formula	symmetry	case	functional	result
trirutile V2WO6	-	Ta_W, 1 in every 4 substituted	DFT-HSE06	near-Fermi-level density of states (DOS, window half-width ≈ 0.4 eV) 0.034 states/eV per atom; spin polarization ratio near the Fermi energy 100 %; M_tot per cell 15 μB; largest atomic spin magnetic moment 1.621 μB
Ba2Sr2Cu	P4/mmm	Au substituting for Cu, 25% Au	revTPSS	near-Fermi-level density of states (DOS, window half-width ≈ 0.4 eV) 1.125 states/eV per atom